DFT results

When the (010) surface of CsAuSe3 in C2/c (d_slab = 13.1 Å) is calculated with PET-OMat-S+D3(BJ) (machine-learned potential), the surface energy is 0.27 J/m2. We ran DFT (r2SCAN) on the (100) surface of Ti3Ta in Imm2 (d_slab = 7.0 Å) and found that its surface energy is 2.21 J/m2. We ran PET-OMat-S (machine-learned potential) on the (010) surface of Pt5Cu7 in C2/m (4.0 Å film) and found that its surface energy is 1.67 J/m2. We ran hybrid DFT (HSE06) on the (110) surface of TaPd2Cu in P4/mmm (d_slab = 6.0 Å) (remark: doubtful: it includes the strain energy of another functional's geometry) and found that its surface energy is 1.87 J/m2. When the (100) surface of LaSnSe in P4/nmm (d_slab = 16.7 Å) is calculated with DFT (r2SCAN), the surface energy is 0.90 J/m2. When the (100) surface of Ni6SnTeSe in I4mm (d_slab = 7.4 Å) is calculated with DFT-PBEsol, the surface energy is 1.36 J/m2. We ran DFT (r2SCAN) on the (001) surface of CaTiF6 in Fm-3m (d_slab = 12.3 Å) and found that its surface energy is 0.34 J/m2. We ran DFT-PBEsol on the (100) surface of BaH2TeO2F4 in Pmn21 (4.1 Å film) and found that its surface energy is 0.23 J/m2. When the (11-20) surface of Sc6ReO12 in R-3 (d_slab = 9.2 Å) is calculated with DFT-PBEsol, the surface energy is 1.21 J/m2. We ran r2SCAN+rVV10 on the (001) surface of CsYbI3 in Pnma (d_slab = 8.3 Å) (remark: doubtful: it includes the strain energy of another functional's geometry) and found that its surface energy is 0.26 J/m2. We ran DFT-PBEsol on the (001) surface of Mn6Co5Pt in Immm (d_slab = 6.1 Å) and found that its surface energy is 2.81 J/m2. We ran DFT (r2SCAN) on the (010) surface of CaMgNi2In4 in Amm2 (d_slab = 6.3 Å) and found that its surface energy is 1.04 J/m2. We ran SevenNet-0 (machine-learned potential) on the (11-20) surface of CdZn3Se2Te2 in P3m1 (d_slab = 10.5 Å) and found that its surface energy is 0.12 J/m2. We ran HSE12+SOC on the (110) surface of Ti2TaGe in P4/mmm (d_slab = 7.0 Å) (remark: doubtful: it includes the strain energy of another functional's geometry) and found that its surface energy is 2.08 J/m2. When the (11-20) surface of Ti4C2PSe in P-6m2 (d_slab = 8.0 Å) is calculated with hybrid DFT (HSE06) (remark: doubtful: it includes the strain energy of another functional's geometry), the surface energy is 2.18 J/m2. When the (110) surface of V2MoPd in P4/mmm (d_slab = 10.8 Å) is calculated with hybrid DFT (HSE06) (remark: doubtful: it includes the strain energy of another functional's geometry), the surface energy is 2.20 J/m2. When the (010) surface of Pb3S2Se in C2/c (d_slab = 6.3 Å) is calculated with DFT (LDA) (remark: doubtful: it includes the strain energy of another functional's geometry), the surface energy is 0.78 J/m2. We ran hybrid DFT (HSE06) on the (100) surface of Th2NSbO in I-4m2 (d_slab = 10.0 Å) (remark: doubtful: it includes the strain energy of another functional's geometry) and found that its surface energy is 1.48 J/m2. When the (001) surface of Ir8Pd in I4/mmm (d_slab = 5.7 Å) is calculated with DFT-PBEsol, the surface energy is 3.12 J/m2. When the (0001) surface of Pd2CuSn4 in R-3m (d_slab = 9.0 Å) is calculated with HSEsol (remark: doubtful: it includes the strain energy of another functional's geometry), the surface energy is 0.95 J/m2. When the (101) surface of Ir8Pt in I4/mmm (d_slab = 13.9 Å) is calculated with MACE-MPA-0 (machine-learned potential), the surface energy is 2.80 J/m2. When the (001) surface of TiNb2 in I4/mmm (9.6 Å film) is calculated with DFT-PBEsol, the surface energy is 2.59 J/m2. We ran TM on the (110) surface of Hf3Zr2N4 in C2/m (d_slab = 12.1 Å) (remark: doubtful: it includes the strain energy of another functional's geometry) and found that its surface energy is 2.96 J/m2. When the (100) surface of Ag2CdSiS4 in I-42m (d_slab = 13.8 Å) is calculated with PET-MAD-S 1.6 (machine-learned potential), the surface energy is 0.72 J/m2.